DFT results

r2SCAN run on GaSb2O6 in P42/mnm finished: formation enthalpy = -1.6 eV per atom
r2SCAN run on NdCrS3 in Pnma finished: net magnetic moment excluding 4f moments = 0.00 μB per formula unit
r2SCAN run on Pd14InTe in P4/mmm finished: shear modulus G = 42.2 GPa, elastic modulus = 117 GPa, Poisson's ratio ν = 0.39, theoretical density = 11.6 g/cm3, incompressibility K = 170 GPa, universal elastic anisotropy (AU) = 2.0
r2SCAN run on Ca2Ga3Si in Pmm2 finished: bare Drude plasma energy = 3.53 eV, smallest eigenvalue of the unscreened plasma frequency tensor = 3.28 eV, lowest plasmon energy = 13.60 eV, interband absorption edge = 0.82 eV, solar absorptance of an opaque sample = 56 %, daylight transmittance of a 10 nm film = 18 %